DFT results

r²SCAN shifted to the HSE06 gap gives Sr2RuH6 [Fm-3m, #225] a refractive index at long wavelengths of 2.01, an electronic permittivity of 4.03, a refractive index at 589 nm of 2.06, a Abbe number of 27, an onset of direct absorption at 1 per μm of 4.17 eV and a calculated onset above band gap of 0.52 eV.